Computed values

| Compound | Symmetry | Method | Result |
|---|---|---|---|
| K3AlTe3 | P21/c | r2SCAN+rVV10 | elastic stiffness C11 28.5 GPa; elastic stiffness C12 6.9 GPa; elastic stiffness C13 15.8 GPa; elastic stiffness C22 20.1 GPa; elastic stiffness C23 10.6 GPa; elastic stiffness C33 31.5 GPa |
| GdIrCu | Imma, orthorhombic | DFT-r2SCAN | average partial charge on gadolinium by Bader partitioning 1.45 e; average partial charge on iridium by Bader partitioning -1.26 e; average partial charge on copper by Bader partitioning -0.19 e |
| Ga7Se10 | R32 | r2SCAN+rVV10 shifted to the HSE06 gap | refractive index for 589 nm light polarised normal to the c axis 2.76; refractive index nc at 589 nm 2.81 |
| KNa2VBr6 | R3, rhombohedral | DFT-HSE06 | calculated band-gap energy 2.74 eV |
| NaSrRu2O8 | I-4, tetragonal | DFT-r2SCAN | μ0M 0.21 T; spin polarization at EF 100 % |
| Sr2Pd6GaAs | R-3m, rhombohedral | DFT-r2SCAN | L* value 76; color coordinate a* -1; colour coordinate b* 0.00; colour coordinate C* (CIELAB) 1 |
| AgHg(BF4)F2 | P1, triclinic | DFT-r2SCAN | r²SCAN energy gap without spin-orbit interaction 2.34 eV |
| Y2NiGe2 | C2/m, monoclinic | DFT-HSE06 | calculated band-gap energy 0.00 eV |
| SrAg2Zn4 | I4/mmm, tetragonal | DFT-r2SCAN | average volume per atom 18.2 Å^3/atom |
| ordered W0.5Mo0.5B | Amm2, orthorhombic | DFT-r2SCAN | EFG tensor eigenvalue Vzz for W 3.94 ×10²¹ V/m²; asymmetry parameter of the electric field gradient at W 0.02; EFG tensor eigenvalue Vzz for Mo 1.79 ×10²¹ V/m²; asymmetry parameter of the electric field gradient at Mo 0.06; modulus of the molybdenum nuclear quadrupole coupling e²Qq/h 0.950 MHz; highest pure quadrupole resonance frequency of molybdenum 0.285 MHz |
| Mg2Cu6Sb5 | I4/mmm, tetragonal | DFT-r2SCAN | crystallographic density Dx 6.19 g/cm^3 |
| Hg3In2Se5S | R3 | r2SCAN+rVV10 | hull distance 34 meV/atom; energy of cohesion 2.63 eV atom⁻¹; crystallographic density Dx 6.77 g/cm^3; E_form (SOC) -0.444 eV atom⁻¹ |